Calculated properties

[rev-vdW-DF2] α-cristobalite SiO₂(101) with a single-silanol density of 4.9 nm⁻², band of the wag of CH2 bonded to C and N (mixed with the umbrella of CH3 bonded to C; the lower in wavenumber of 2 such; one mode per cell) at the reacting site after the step O-H* + SiMe3(NEt2) → O-SiMe2(NEt2)* + CH4, cell area 1.6 nm² (remark: such values missed their lab check in r2SCAN+rVV10; the product may have lower forms): harmonic vibrational frequency = 1341 cm-1